{"compound": "amorphous HfO2 with an OH coverage of 6.7 nm⁻²", "system": "etch step HCl(g) → Cl (on 1 Hf) + H (on 1 O) (HCl splitting its H-Cl bond, starting over Hf and O), lateral cell area of 1.19 nm²", "method": "rev-vdW-DF2//r2SCAN+rVV10", "remark": "not checked against measurements; one patch of a glass that a learned potential made", "initial-state adsorption energy E_ads (negative values indicate binding) [eV]": -0.39, "ΔE_rxn (separated reactants → product) [eV]": -0.97}
{"compound": "gas-phase dissociation InMe2(CH2SiMe3) → InMe(CH2SiMe3) + CH3", "method": "PBE0-D3(BJ)//ωB97X-D3(BJ)", "remark": "not checked against measurements", "energy required to break the bond at T = 0 K [eV]": 2.59}
{"compound": "a-Ga2O3", "system": "Ga atom (bonded to 4 O at 1.83 to 1.94 Å), quenched, defect-free, sample ID 3", "method": "DFT (r2SCAN)", "remark": "such values missed their lab check; a learned potential made the glass", "⁷¹Ga quadrupolar coupling constant C_Q [MHz]": 20.8, "ηQ": 0.76}
{"compound": "underdense amorphous InGaZnO4 of density 5.53 g/cm³", "system": "O atom (bonded to 1 In, 1 Ga and 1 Zn at 1.89 to 2.04 Å), quenched, defect-free, sample ID 7", "method": "LAK on r2SCAN geometries", "remark": "such values missed their lab check; a learned potential made the glass", "¹⁷O quadrupolar coupling constant C_Q [MHz]": 3.94}
{"compound": "bare α-Al2O3(0001)", "system": "Hf atom (in C9H24HfN3; bonded to 3 N, and to 3 O of the surface) of the adsorbed product of the step Hf(NEtMe)4 → Hf(NEtMe)3* + NEtMe*, coverage 0.73 per nm²", "method": "HSE06 ΔSCF on r2SCAN+rVV10 geometries", "remark": "not checked against measurements; the product may have lower forms; less sure, as electrons probably drifted into a level that the hole pulls down; less sure for a transition metal in a compound", "Hf 4f7/2 binding energy minus that of Hf coordinated to 4 N in gas-phase TEMAHf [eV]": 1.55}
{"compound": "a single Ru adatom on Co(0001) with Zr in a quarter of its top layer", "method": "RPBE", "remark": "the added element's arrangement is assumed", "closest Co separation at the energetically most favourable adsorption site [Å]": 2.39, "vertical distance above the outermost atom of the clean surface, at the minimum-energy site [Å]": 1.20, "net Bader charge at the lowest-energy adsorption site [e]": -0.65, "absolute Hirshfeld spin moment of the adatom at its most stable site [μ_B]": 1.55}
{"compound": "HfZrO4", "space_group": "Cmmm", "system": "Zn on Hf's site", "method": "DFT (r2SCAN)", "remark": "this charge state isn't settled", "QTAIM charge of the Zn atom with the defect in the +1 charge state [e]": 1.41, "QTAIM charge of the Zn atom with the defect in the -2 charge state [e]": 1.41}
{"compound": "Al(CH2CHCH2)(N(CH3)2) adsorbed on Al/Co-terminated CoAl(110)", "method": "rev-vdW-DF2", "C-H bond length of the adsorbed species [Å]": 1.17, "longest C-C bond length in the adsorbate [Å]": 1.51, "Al-C bond length of the adsorbed species [Å]": 2.00, "Al-N bond length of the adsorbed species [Å]": 1.96, "C-N bond length of the adsorbed species [Å]": 1.48}
{"compound": "aqueous conversion of [Mn(C3H4N2)(H2O)5]²⁺ (octahedral, sextet, ligand bound by 1 ring N, protonated at ring N) to [Mn(C3H4N2)(H2O)6]²⁺ (pentagonal bipyramidal, sextet, ligand bound by 1 ring N, protonated at ring N)", "system": "balanced by liquid water; ligand, in any protonation state: imidazole", "method": "r2SCAN-D4/SMD//B3LYP-D4 with no outer waters", "remark": "not checked against measurements", "standard Gibbs energy difference (products − reactants) at 25 °C [kJ/mol]": 12.8}
{"compound": "H interstitial in an amorphous In-Ga mixed oxide (In:Ga = 1:2 by moles of metal)", "system": "N = 7 sites, environment 1 In + 1 Ga, mean", "method": "hybrid DFT (HSE06)", "remark": "a learned potential made the glass; probably too shallow; leaves out levels buried in the valence band", "filled Kohn-Sham level of H relative to the conduction band minimum, charge -1 [eV]": -2.36}
{"compound": "AlCl adsorbed on Al/Rh-terminated RhAl(110)", "method": "rev-vdW-DF2", "remark": "this method missed its lab check on binding energies", "harmonic Gibbs free energy of adsorption at 10 Pa and 200 °C [eV]": -1.85, "harmonic Gibbs free energy of adsorption at 10 Pa and 300 °C [eV]": -1.61, "harmonic Gibbs free energy of adsorption at 10 Pa and 400 °C [eV]": -1.38}
{"compound": "the gas-phase reaction In(NMe2)(OH)2 → In(OH)2 + NMe2", "method": "PBE0-D3(BJ)", "r(In-N), leaving ligand, reactant geometry [Å]": 1.988, "sum of Wiberg-Mayer bond orders to the leaving ligand": 0.92, "reciprocal of the compliance constant of the bond that breaks [N/m]": 328, "q_Bader(LG), reactant (LG = leaving group) [e]": -0.49, "electronic bond dissociation energy without fragment relaxation [kJ/mol]": 235}
{"compound": "Mo at the Σ9 (221)[1-10] symmetric tilt grain boundary in fcc Cu", "system": "one solute atom per 0.77 nm²", "method": "RPBE", "remark": "only its sign in r2SCAN was checked against measurements", "free-surface minus interface segregation energy per solute atom (Rice-Wang, negative = embrittling), with the most stable site on either fracture surface [eV]": -0.07}
{"compound": "hydroxylated hexagonal La2O3(0001) surface at a coverage of 10.0 OH nm⁻²", "system": "O atom (in ClMoO2; bonded to Mo, and to La of the surface; accepting an H bond from O) of the adsorbed product of the step O-H* + MoO2Cl2 → O-MoO2Cl* + HCl, coverage 0.83 × 10¹⁴ cm⁻²", "method": "r2SCAN on r2SCAN+rVV10 geometries", "remark": "one of several forms of this termination; the surface is metastable, as it has a lower form; the product may have lower forms", "ground-state q_Bader(O) [e]": -0.98}
{"compound": "V_O defect in amorphous In-Ga oxide, In/Ga = 1/1", "system": "180-atom model no. 2", "method": "hybrid DFT (HSE06)", "remark": "a learned potential made the glass; not checked against measurements; the RPA puts such levels lower in energy; corrected for the glass's own relaxation", "E_CBM − ε(+2/0), each charge state in its own ground-state site [eV]": -0.19}
{"compound": "pre-reactive complex in the gas-phase insertion reaction of SiH(CH3)3 with SiH2 to give CH3Si(CH3)2SiH3", "system": "spin-zero state", "method": "ωB97X-D3(BJ)", "Si-H bond length (bond that breaks during the reaction) [Å]": 1.60, "silicon-hydrogen bond order from Mayer analysis for the bond that the reaction breaks": 0.51, "interatomic distance for the Si-Si bond made in the reaction [Å]": 2.80, "Mayer bond index for the Si-Si bond formed by the reaction": 0.38, "Si–H separation for the bond created by the reaction [Å]": 1.65, "Mayer bond index of the Si-H bond that the reaction creates": 0.43}
{"compound": "Si(111) with singly terminated top-layer atoms (7.8 per nm² carrying Cl instead of H, any others keeping H)", "system": "recoil ejection of SiCl from the surface, whole SiCl group kicked along the outward surface normal, 3 Si–Si bonds to the surface, group's Si atom 2.06 Å below the topmost atom, 1.15 nm² cell, 0 K", "method": "DFT (r2SCAN)", "mean length of its Si-Si bonds to the surface (before the kick) [Å]": 2.35, "Si-Cl bond length within the group (before the kick) [Å]": 2.06, "net Bader charge on the group before the kick [e]": -0.03}
{"compound": "gaseous GeCl2(OtBu)⁻", "system": "singlet, anion of: (tert-butoxo)dichlorogermanium", "method": "ωB97X-D3(BJ)", "energy of zero-point vibrations [eV]": 3.490}
{"compound": "CoSi2(110)/w-AlN(0001)/CoSi2(110) heterostructure under short-circuit boundary conditions", "system": "8 cation planes thick, fluorite-type CoSi2 strained to fit the film, abrupt single-domain model, at the interface that the polarization points toward", "method": "r2SCAN+rVV10", "remark": "not checked against measurements", "interfacial Al–Si contact density (Al in the film, Si in the electrode) [per nm²]": 7.2, "shortest Al(film)–Si(electrode) distance [Å]": 2.50, "mean interfacial bond length between film Al and electrode Si [Å]": 2.55, "interfacial Al–Co contact density (Al in the film, Co in the electrode) [per nm²]": 7.2, "shortest Al(film)–Co(electrode) distance [Å]": 2.57, "mean interfacial bond length between film Al and electrode Co [Å]": 2.70}
{"compound": "TiP-type HfP", "space_group": "P63/mmc", "method": "optB88-vdW//rev-vdW-DF2", "remark": "not checked against measurements", "heat of formation at 298 K from solid hafnium and black phosphorus, with harmonic phonons [eV/atom]": -1.326}
{"compound": "Ge(111)-Cl surface", "system": "reaction H2(g) + Cl* → H* + HCl(g) (exchange with a surface group; the two bonds swap partners) at a surface Ge atom, 1.25 nm² slab cell", "method": "rev-vdW-DF2//r2SCAN+rVV10", "remark": "not checked against measurements", "transition-state energy relative to the adsorbed state [eV]": 1.95, "apparent barrier referenced to separated reactants [eV]": 1.92, "reverse barrier height with respect to the products in their adsorbed state [eV]": 1.55}
{"compound": "reaction AsOI(g) + e⁻ → AsO⁺(g) + I(g) + 2e⁻", "method": "ωB97M-V//ωB97X-D3(BJ)", "remark": "not checked against measurements", "thermodynamic threshold (T = 0 K) [eV]": 10.38}
{"compound": "gas-phase dissociative ionization e⁻ + EtCOMe → CH3CO⁺ + C2H5 + 2 e⁻", "system": "parent molecule: 2-butanone", "method": "PBE0-D3(BJ)//ωB97X-D3(BJ)", "thermodynamic threshold (T = 0 K) [eV]": 10.48}
{"compound": "hydrogen-covered GaN(0001)", "system": "neutral Mg atom on Ga's site, H-covered to 0.75 monolayer, 1.05 nm² periodic surface cell", "method": "r2SCAN+rVV10", "remark": "includes a rearrangement of the surface; the polar slab has an unscreened field", "Bader charge of the Mg atom (in the top atomic layer (a covered site)) [e]": 1.70}